Crystal & Symmetry & Functional & Remark & Mean electron effective mass [electron masses] \\
\hline
ordered Ba0.5Sr0.25Ca0.25Te & I4/mmm, #139 & DFT-LDA & doubtful & 0.37 \\
ordered HgBr1.5I0.5 & Cm, #8 & rVV10 & - & 0.32 \\
aluminum niobate (AlNbO4) & P2_1/c, #14 & r2SCAN meta-GGA & doubtful & 0.79 \\
Gd6TeO12 & R-3 & PBEsol+SOC & - & 1.07 \\
AlNaTe2 & I-42d, #122 & r2SCAN meta-GGA & - & 0.23 \\
Ba2Zn2O2SeTe & P3m1 & DFT (PBEsol) & - & 0.21 \\
InAuTeSe & P1, #1 & DFT-LDA & doubtful & 0.44 \\
In2BaS2Se2 & Cccm, #66 & r2SCAN meta-GGA & - & 0.28 \\
Hg2PbMgS4 & Cm, #8 & HSE06 hybrid DFT & - & 0.20 \\
LaYO2BrI & Imm2 & HSE06+D3(BJ) & - & 0.60 \\
SrSiAsP & I2_12_12_1, #24 & r2SCAN+D3(BJ) & doubtful & 0.49 \\
Al2AgLiTe4 & I-4, #82 & HSEsol & - & 0.25 \\
LiLaNI & R3m & HSE06 hybrid DFT & - & 0.76 \\
AuLa2LiO2Se2 & P-4m2, #115 & DFT (PBEsol) & - & 0.25 \\
ordered LiSn0.5Ge0.5S2 & I-42m, #121 & r2SCAN meta-GGA & - & 0.33 \\
CdKSbBr3Cl3 & P1, #1 & r2SCAN meta-GGA & - & 0.99 \\